DFT results

compound & space group & method & theoretical band gap [eV] \\
\hline
AgCd2InS4 & No. 82 & DFT-HSE06 & 1.72 \\
VZn2Al & No. 123 & DFT-r2SCAN & 0.00 \\
HfVF6 & No. 225 & DFT-r2SCAN & 2.42 \\
Cd2AsI & No. 122 & DFT-HSE06 & 1.52 \\